Crystal & Space group & Case & Theory & Remark & Result \\
\hline
ordered Mg$_{0.125}$Zn$_{0.875}$O & P3m1 & N atom occupying an O lattice site (NO) (site 8 of 8), dopant: N, 4.17% & GGA-PBEsol & doubtful: the moment doesn't fit the electron count, so bands are partly filled on this k-mesh & total magnetization of the cell 0.750 Bohr magnetons; maximum local spin moment 0.248 Bohr magnetons \\
In2GaN3 & P63mc & C substituting for N (next to 1 Ga and 3 In), 16.7% C & MS2 & doubtful & total magnetization of the cell 0.240 Bohr magnetons; maximum local spin moment 0.076 Bohr magnetons \\
ordered Mg$_{0.5}$Zn$_{0.5}$O & C2/m & Au atom occupying a Zn lattice site (AuZn) (site 2 of 2), 1/6 substitution & r2SCAN+rVV10 & - & total magnetization of the cell 1 Bohr magnetons; maximum local spin moment 0.467 Bohr magnetons \\
aluminum oxide & R3m & Zn atom occupying an Al lattice site (ZnAl) (5-fold site), 1/14 substitution & GGA-PBE & doubtful: the moment doesn't fit the electron count, so bands are partly filled on this k-mesh & total magnetization of the cell 0.629 Bohr magnetons; maximum local spin moment 0.138 Bohr magnetons \\
ordered Ge$_{0.75}$Si$_{0.25}$O$_2$ & Pmmm & Bi atom occupying a Ge lattice site (BiGe) (site 1 of 3), 1/9 substitution & HSE & doubtful & total magnetization of the cell 0.000 Bohr magnetons; maximum local spin moment 0.000 Bohr magnetons \\
γ-Si3N4 & Fd-3m & C substituting for N, 3.12% C & DFT-LDA & - & total magnetization of the cell 1 Bohr magnetons; maximum local spin moment 0.160 Bohr magnetons \\
pre-perovskite PbTiO3 & I4/m & V substituting for Ti, 12.5% V & DFT-LDA & - & total magnetization of the cell 1 Bohr magnetons; maximum local spin moment 0.928 Bohr magnetons \\
ScGaN2 & R-3m & neutral Ga vacancy, under +1% of biaxial strain in the (0001) plane ({111} on the underlying cubic axes), 28-atom cell & HSEsol & doubtful & total magnetization of the cell 2.994 Bohr magnetons \\